DFT results

- aluminum nitride, Se substituting for N, charge state 0, total spin 1/2, point group approx. Cs: hybrid DFT (HSE06) total spin population on the Al atoms 0.64 electrons, total spin population on the N atoms 0.36 electrons, total spin population on the Se atoms 0.00 electrons
- α-alumina (R-3c, No. 167), complex formed by Mg substituting for Al and Mg substituting for Al, charge state -1, total spin 1/2, approximate point group C1: hybrid DFT (HSE06) total spin population on the Al atoms -0.01 electrons, total spin population on the Mg atoms 0.00 electrons, total spin population on the O atoms 1.01 electrons